Calculated properties

crystal	symmetry	functional	result
K2Sn2O3	I213	DFT (r2SCAN)	average on-site force constant of K 39 N/m; average on-site force constant of Sn 241 N/m; average on-site force constant of O 140 N/m
K2SrZn2O4	C2/m	DFT (r2SCAN)	average on-site force constant of K 44 N/m; average on-site force constant of Sr 143 N/m; average on-site force constant of Zn 176 N/m; average on-site force constant of O 135 N/m
KNaLaNbO5	P4/nmm	DFT (r2SCAN)	average on-site force constant of K 27 N/m; average on-site force constant of Na 72 N/m; average on-site force constant of La 193 N/m; average on-site force constant of Nb 632 N/m; average on-site force constant of O 185 N/m
ZrSeS	P3m1	r²SCAN+rVV10	average on-site force constant of Zr 162 N/m; average on-site force constant of Se 118 N/m; average on-site force constant of S 123 N/m
CuHg2GaTe4	I-42m	r²SCAN+rVV10	average on-site force constant of Cu 63 N/m; average on-site force constant of Hg 68 N/m; average on-site force constant of Ga 113 N/m; average on-site force constant of Te 116 N/m
BaMnP2O7	P21/c	r²SCAN+U	average on-site force constant of Ba 102 N/m; average on-site force constant of Mn 146 N/m; average on-site force constant of P 1012 N/m; average on-site force constant of O 345 N/m
scandium formate (Sc(HCO2)3)	R-3c	r²SCAN+rVV10	average on-site force constant of Sc 270 N/m; average on-site force constant of H 223 N/m; average on-site force constant of C 926 N/m; average on-site force constant of O 423 N/m
SrMnN2	P21/c	DFT (r2SCAN)	average on-site force constant of Sr 95 N/m; average on-site force constant of Mn 362 N/m; average on-site force constant of N 181 N/m